{"formula": "an extra Co atom in amorphous SiO2 with one OH group to six Si", "case": "charge +1, mean over cells", "xc": "r2SCAN", "remark": "the glass is a bond-switching model", "Bader net charge qB of Co at the top of the migration barrier [e]": 0.81, "saddle-point net spin moment for migration [Bohr magnetons]": 2, "dNN(Co) at the migration transition state [Å]": 2.03, "strain energy of the amorphous host at the migration saddle point [eV]": 0.71}